DFT results

## Cs3Ag3P2 (space group R-3m)
r²SCAN results
lattice parameter along the a axis: 6.406 Å
c: 21.55 Å
ρ: 5.101 g cm⁻³
avg. NN distance r_NN: 2.927 Å

## Au₈Ag₃ (space group C2/m, No. 12)
r²SCAN results
lattice parameter along the a axis: 9.241 Å
lattice parameter b: 4.098 Å
c: 10.50 Å
ρ: 16.42 g cm⁻³
avg. NN distance r_NN: 2.902 Å
lattice parameter β (conventional cell): 104.9 °